With the study of doping limits (r2SCAN, against HSE06's band edges), we obtain for ScRhO3 [P21/c] an n-type Fermi-level pinning position below the conduction band edge of 0.849 eV and a p-type dopability limit above the valence band edge of -1.05 eV.
With the study of doping limits (r2SCAN, against HSE06's band edges), we obtain for NaMgAs [P4/nmm] an n-type Fermi-level pinning position below the conduction band edge of -0.408 eV and a p-type dopability limit above the valence band edge of -0.06 eV.
Calculations on PbLa2S4 [I-42d] with the study of doping limits (r2SCAN+rVV10, against HSE06's band edges) yield an n-type Fermi-level pinning position below the conduction band edge of 0.89 eV and a p-type dopability limit above the valence band edge of 1.45 eV.
With the study of doping limits (r2SCAN+rVV10, against HSE06's band edges), we obtain for defect chalcopyrite HgAl2Te4 an n-type Fermi-level pinning position below the conduction band edge of 0.35 eV and a p-type dopability limit above the valence band edge of 0.37 eV.
With the study of doping limits (r2SCAN+rVV10, against HSE06's band edges), we obtain for 4H-SnS2 [P63mc] an n-type Fermi-level pinning position below the conduction band edge of -0.93 eV and a p-type dopability limit above the valence band edge of 0.66 eV.
Calculations on ZrTiS6 [Pm] with the study of doping limits (r2SCAN+rVV10, against HSE06's band edges) yield an n-type Fermi-level pinning position below the conduction band edge of -0.72 eV and a p-type dopability limit above the valence band edge of -0.36 eV.
Calculations on Ca2Ga2Se2S3 [P-3m1] with the study of doping limits (r2SCAN+rVV10, against HSE06's band edges) yield an n-type Fermi-level pinning position below the conduction band edge of -0.759 eV and a p-type dopability limit above the valence band edge of 0.34 eV.
Calculations on Ag2CuSbSe4 [I-4] with the study of doping limits (r2SCAN+rVV10, against HSE06's band edges) yield an n-type Fermi-level pinning position below the conduction band edge of -0.08 eV and a p-type dopability limit above the valence band edge of -0.45 eV.